m-HfO2(001), bare and reconstructed, then with O replaced by 2 F at 11.4 per nm², recoil ejection of HfF from the surface, HfF (bridging ligands included) given a 22.13 eV kick normal to and out of the surface, 3 Hf-O, 3 Hf-F and 1 F-Hf bonds to the surface, Hf lying 1.41 Å below the top atom, 1.06 nm² lateral cell, 0 K, one MD run, desorbing fragment = kicked atoms with retained ligands, minus any that broke loose
functional: r2SCAN molecular dynamics
remark: may be off, as the trajectory didn't conserve energy well
Δz(t = 313.66 fs) of the outgoing fragment: 6.51 Å
Δz(t = 351 fs) of the outgoing fragment: 7.01 Å